First-principles data

formula & symmetry & theory & magnetic moment per atom [Bohr magnetons per atom] \\
\hline
CsO2Sc & No. 122 & PBEsol & 0.00 \\
BiCa4OSb & No. 107 & r²SCAN & 0.00 \\
F6K2MgZn & No. 225 & r²SCAN+U & 0.00 \\
CsCo2VS6 & Cm & r²SCAN & 0.00 \\